Computed values

When a coherent rutile TiO2/GeO2 multilayer with periodic (100) stacking (3:1 cation layers per repeat, no external stress) is calculated with GGA-PBEsol (remark: not checked against measurements), the total energy referenced to 0.75 rutile-phase TiO2 plus 0.25 rutile-phase GeO2 is 2.9 meV per formula unit.
When a coherent rutile TiO2/GeO2 multilayer with periodic (001) stacking (3:1 cation layers per repeat, no external stress) is calculated with GGA-PBEsol (remark: not checked against measurements), the total energy referenced to 0.75 rutile-phase TiO2 plus 0.25 rutile-phase GeO2 is 57.9 meV per formula unit.
We ran HSE06 on r²SCAN+rVV10 geometries on a (110) superlattice of rutile TiO2 and GeO2 (3 and 1 cation planes in turn, stress-free) (remark: not checked against measurements) and found that its total energy referenced to 0.75 rutile-phase TiO2 plus 0.25 rutile-phase GeO2 is 27.4 meV per formula unit.